First-principles data

At the RPBE on r²SCAN+rVV10 geometries level, a short-circuited Ru(0001)/Hf0.5Zr0.5O2(111)/Ru(0001) capacitor with a polar Pca2_1 film (6 cation planes thick, ordered alloy, hcp Ru strained to fit the film, single domain, polarization counted from cubic fluorite, with Ga in place of all the outermost cations and 1/2 O removed for each outermost cation at its top interface, polarized away from the top interface) (remark: not checked against measurements) shows an out-of-plane electric field in the film (negative when opposite to the polarization) of -1.2 MV/cm.